Simulation summary

Formula & Symmetry & System & Functional & Quadrupole coupling eQVzz/h of ²⁷Al [MHz] & Field-gradient asymmetry η & Net spin on the atom (in its Voronoi cell) [electrons] & Net s spin on the atom (in its PAW sphere) [electrons] & Net p spin on the atom (in its PAW sphere) [electrons] & Net d spin on the atom (in its PAW sphere) [electrons] \\
\hline
wurtzite AlN & P63mc & Zr on Al's site next to Zr on Al's site, charge -1, spin 1/2, about Cs symmetry, nucleus: Al with 4 N at 1.80 to 1.92 Å, 3.2 Å from the atom with the most spin, mean of 2 alike & HSE06 & -5.01 & 0.68 & 0.007 & 0.002 & 0.002 & 0.001 \\